- cubic calcium fluoride, S_F defect: r²SCAN with HSE06 band edges (remark: further charges may be stable) unpaired electrons (charge +3) 0.00, unpaired electrons (charge +2) 1, unpaired electrons (charge +1) 0.00, unpaired electrons (charge 0) 1, unpaired electrons (charge -1) 0.00
- In2Te2Se in Cc, Se on In's site, site 4a at 0.05 0.26 0.51: r²SCAN+rVV10 with HSE06 band edges unpaired electrons (charge +2) 1, unpaired electrons (charge +1) 0.00, unpaired electrons (charge 0) 1, unpaired electrons (charge -1) 0.00
- CoSrKH6 in F-43m, Y_Sr defect: r²SCAN with HSE06 band edges (remark: further charges may be stable) unpaired electrons (charge +1) 0.00, unpaired electrons (charge 0) 1
- AlCdAgTe3 in Cm, Fe_Al defect: r²SCAN+rVV10 with HSE06 band edges unpaired electrons (charge 0) 5, unpaired electrons (charge -1) 4
- ordered Mg0.2Cd0.8S in R3m, Li_Mg defect: r²SCAN+rVV10 with HSE06 band edges unpaired electrons (charge +1) 0.00, unpaired electrons (charge 0) 1, unpaired electrons (charge -1) 0.00
- Ba2GeSb4S10 in P42/mbc, Fe_Sb defect, Wyckoff position 8h (0.04, 0.84, 0): r²SCAN+rVV10 with HSE06 band edges unpaired electrons (charge +1) 4, unpaired electrons (charge 0) 5, unpaired electrons (charge -1) 4, unpaired electrons (charge -3) 4
- Ag6W3O20Te4 in C2/c, Sb_Te defect, frac. coords [0.23, 0.37, 0.65], Wyckoff symbol 8f: r²SCAN with HSE06 band edges (remark: further charges may be stable) unpaired electrons (charge 0) 1, unpaired electrons (charge -1) 0.00
- Bi2O2(SeO4) in Ccce, La on Bi's site: r²SCAN with HSE06 band edges unpaired electrons (charge +3) 1, unpaired electrons (charge +2) 0.00, unpaired electrons (charge +1) 1, unpaired electrons (charge 0) 0.00